At the r²SCAN+U level, leningradite V2Cu3PbO8Cl2 shows a largest spin moment within a sphere of 0.72 μB and a best other order less best altermagnet of -0.3 meV per magnetic atom. According to r²SCAN+rVV10, NpY2Na3Se6 in C2/m has a largest spin moment within a sphere of 3.70 μB.